First-principles data

Formula, Case, Method, e²qQ/h for ⁶⁹Ga [MHz], Voronoi atomic spin population ρ [electrons]
gallium nitride, "complex formed by the Ga vacancy and an Al-for-Ga substitution (VGa–AlGa), charge -1, spin 1, about C1 symmetry, nucleus: Ga with 4 N at 1.92 to 1.96 Å, 1.92 Å from the atom with the most spin, the 3rd highest in isotropic coupling's size of 3 such", DD-PBE0 on HSE06 geometries, 10.8, -0.003